Formula; Space group; Case; Functional; Remark; Result
AgNCO; P2_1/m, #11; Cl atom occupying an O lattice site (ClO), substituted fraction x = 1/8; rVV10; doubtful: the cell isn't fully relaxed; energy of substitution 0.3 eV
NiNb3; Pm-3n, #223; Fe atom occupying a Ni lattice site (FeNi), substituted fraction x = 1/8; r2SCAN+rVV10; -; electronic DOS in a window of about ±0.4 eV centered on the Fermi energy 1.016 states/eV per atom
RuCr2V3; P4/mmm, #123; -; PET-OMat-S (machine-learned potential); -; E_form -0.2 eV per atom
AuSrF4; I4/mcm, #140; Se atom occupying a F lattice site (SeF), substituted fraction x = 1/16; r2SCAN meta-GGA; -; "lattice parameter a 5.986 Å; lattice constant c 11.15 Å; average distance from the dopant site to its nearest neighbor 2.379 Å; relative variation of the volume per atom 4.389 %"
IrFe3Sc2; R-3m, #166; neutral Ir antisite on the Fe site (IrFe), 24-atom supercell; DFT (PBEsol); -; "electronic DOS in a window of about ±0.4 eV centered on the Fermi energy 0.920 states/eV per atom; degree of spin polarisation around E_F -15.31 %; total magnetization of the cell 17.25 μB; maximum spin magnetic moment on a single atom 1.803 μB"
Ta5NbRh2; P-4m2; neutral Ta-on-Rh antisite, 32-atom cell; r2SCAN meta-GGA; -; "mean outward NN displacement Δr around the defect 0.005 Å; largest displacement of a host atom 0.020 Å"
ScNiPt4; Cmmm; -; MACE-MPA-0 (machine-learned potential); -; E_form -0.5 eV per atom
MnCs2Br6; Fm-3m, #225; -; r2SCAN+rVV10; doubtful: it includes the strain energy of another functional's geometry; E_form -1.6 eV per atom
CrTeSe4; P2/m, #10; -; rev-vdW-DF2; -; "electronic DOS in a window of about ±0.4 eV centered on the Fermi energy 0.349 states/eV per atom; degree of spin polarisation around E_F 49.98 %; maximum spin magnetic moment on a single atom 2.565 μB; excess enthalpy over a mechanical mixture of P-3m1 TeSe2 and P-3m1 CrSe2 16.31 meV/atom"
VTi3C3N; R3m; neutral C-on-N antisite, 32-atom cell; HISS; -; electronic DOS in a window of about ±0.4 eV centered on the Fermi energy 0.205 states/eV per atom
Ni5CoZrSi6; Cmm2, #35; -; LAK; doubtful: the average over energy may be far from the value at the Fermi level itself, and can even change the other way; electronic DOS in a window of about ±0.4 eV centered on the Fermi energy 0.563 states/eV per atom
Cs3Ag2Cl3Br2; Fmmm; I substituting for Cl (next to 6 Cs), 1 in 9; DFT (PBEsol); -; "calculated widest band gap in the vicinity of the Fermi level 1.746 eV; calculated HOMO-LUMO energy gap ΔE_HL 1.746 eV"
GaZr3N2; P6_3/mmc, #194; C atom occupying a N lattice site (CN), substituted fraction x = 1/12; PET-MAD-S 1.6 (machine-learned potential); -; energy of substitution 1.5 eV
cubic HgTe; F-43m, #216; Sn atom occupying a Te lattice site (SnTe), substituted fraction x = 1/16; PET-MAD-S 1.6 (machine-learned potential); -; energy of substitution 1.5 eV
Al4RhY2Ge2; I4/mmm, #139; -; DFT (PBEsol); -; "elastic constant C33 204.8 GPa; elastic constant C44 55.18 GPa; VRH Poisson's ratio 0.244; v_L (polycrystal) 5.824 km/s; speed of sound (shear waves, polycrystal) 3.389 km/s; Debye temperature from elastic wave velocities 421.5 K"
TiBrCl; Cm, #8; -; rev-vdW-DF2; doubtful: it relaxed to a cell whose proportions differ from the given one's by over 8%; "directionally averaged hole effective mass (harmonic mean) 1.071 mₑ; excess enthalpy over a mechanical mixture of R3m TiCl2 and R3m TiBr2 6.847 meV/atom"
vacancy-ordered double perovskite HfCs2Br6; -; (111) facet, thickness t = 18.7 Å; PET-OMAD-S (machine-learned potential); -; surface formation energy 0.0 J m-2
In2Au2Ca; I4/mmm, #139; -; PET-OMat-S (machine-learned potential); -; volume per atom 24 Å³ per atom
Ag2GeSSe2; Cmc2_1, #36; -; HSE06 hybrid DFT; -; "calculated widest band gap in the vicinity of the Fermi level 1.124 eV; calculated HOMO-LUMO energy gap ΔE_HL 1.124 eV"
WCl4; C2/m, #12; neutral vacant Cl site (VCl) (site 2 of 3), Cl-rich limit, 40-atom supercell; r2SCAN meta-GGA; doubtful: it includes the strain energy of another functional's geometry; formation energy E_f 3.1 eV
Ga2Se2Te; Cc, #9; neutral Te antisite on the Ga site (TeGa) (next to 3 Se and 1 Te), 40-atom supercell; DD-RSH-CAM; -; "total magnetization of the cell 1 μB; maximum spin magnetic moment on a single atom 0.272 μB"
NbMoS2Se2; P-1; neutral Nb vacancy, 24-atom cell; GFN1-xTB (tight binding); doubtful: the average over energy may be far from the value at the Fermi level itself, and can even change the other way; electronic DOS in a window of about ±0.4 eV centered on the Fermi energy 0.585 states/eV per atom
In3As2Sb; Cmc21; -; MACE-MPA-0 (machine-learned potential); -; volume per atom 32 Å³ per atom
ZrHf4S5Se5; P3m1, #156; I atom occupying a S lattice site (IS) (site 2 of 5), substituted fraction x = 1/15; MACE-MPA-0+D3(BJ) (machine-learned potential); -; energy of substitution 0.4 eV
Hf3SiC; Cmcm, #63; (110) facet, thickness t = 6.5 Å; rev-vdW-DF2; -; electronic DOS in a window of about ±0.2 eV centered on the Fermi energy 0.689 states/eV per atom
Hg6CdBeSe8; P-42m, #111; neutral vacant Se site (VSe) (next to 1 Cd and 3 Hg), 32-atom supercell; GW (G0W0 from PBEsol); -; "calculated widest band gap in the vicinity of the Fermi level 0.696 eV; calculated HOMO-LUMO energy gap ΔE_HL 0.696 eV"
ScTaS4; P2/m; sheet, 2 layers; rev-vdW-DF2; -; electron affinity χ 6.1 eV
CuAg4; I4/mmm, #139; neutral Ag antisite on the Cu site (AgCu), Cu-rich limit, 25-atom supercell; DFT (PBEsol); -; formation energy E_f -0.1 eV
AlGa2InP4; Amm2, #38; -; HSE06 hybrid DFT; -; "calculated widest band gap in the vicinity of the Fermi level 2.140 eV; calculated HOMO-LUMO energy gap ΔE_HL 2.140 eV"
NiW2P3; C2/m, #12; -; rev-vdW-DF2; -; electronic DOS in a window of about ±0.4 eV centered on the Fermi energy 0.442 states/eV per atom
2H-BaNiO3; P63/mmc; Al substituting for Ni, 1 in 6; r2SCAN+rVV10; -; "total magnetization of the cell 1 μB; maximum spin magnetic moment on a single atom 0.072 μB"
Ga8Te3Se4S; P1, #1; Bi atom occupying a Se lattice site (BiSe) (site 3 of 4), substituted fraction x = 1/8; rVV10; -; energy of substitution 1.8 eV